Q: What does SevenNet-0 (machine-learned potential) give for the orthorhombic Pd5Sn (100) surface (Cmmm, #65) (thickness t = 8.0 Å)?
A: The surface energy σ is 1.26 J m-2.

Q: What does PBEsol give for the cubic Ni6BSn2 (111) surface (Fm-3m, #225) (thickness t = 4.3 Å)?
A: The surface energy σ is 1.52 J m-2.

In the lab, Co (Fm-3m) shows a mean surface energy of 2.282 J/m² (high temperature, near melting point).
Task: estimate the PET-OMat-S (machine-learned potential) result for the β-cobalt (111) surface (thickness t = 6.0 Å).
Answer: surface energy σ 2.10 J m-2

Task: estimate the r²SCAN+SOC result for the cubic AgAuSn (110) surface (F-43m, #216) (thickness t = 11.3 Å) (remark: doubtful: it includes the strain energy of another functional's geometry).
Answer: surface energy σ 0.76 J m-2

Q: What does SevenNet-l3i5 (machine-learned potential) give for the (10-10) surface of La2Pd6Al (P-3m1) (19.8 Å film)?
A: The surface energy σ is 0.94 J m-2.

Q: What does rMS-RPBEl give for the orthorhombic YZr2Ga (010) surface (Cmcm, #63) (thickness t = 10.3 Å) (remark: doubtful: it includes the strain energy of another functional's geometry)?
A: The surface energy σ is 0.83 J m-2.

Task: estimate the SevenNet-0 (machine-learned potential) result for the tetragonal Sc5MnCu4 (110) surface (P4/mmm, #123) (thickness t = 9.0 Å).
Answer: surface energy σ 1.06 J m-2

Q: What does HSE06 give for the orthorhombic silver nitrate (001) surface (P21212, #18) (thickness t = 20.4 Å)?
A: The surface energy σ is 0.17 J m-2.

Task: estimate the r²SCAN result for the trigonal diyttrium carbide (11-20) surface (P-3m1, #164) (thickness t = 3.5 Å).
Answer: surface energy σ 1.04 J m-2

Q: What does PBEsol give for the ε1-copper germanide (001) surface (thickness t = 9.0 Å)?
A: The surface energy σ is 1.13 J m-2.

Task: estimate the HSE06 result for the orthorhombic Cd2HgTe3 (100) surface (Pmn21, #31) (thickness t = 6.9 Å).
Answer: surface energy σ 0.22 J m-2

Task: estimate the PET-OMat-S (machine-learned potential) result for the tetragonal HfPd2Ag (110) surface (P4/mmm, #123) (thickness t = 9.6 Å).
Answer: surface energy σ 1.26 J m-2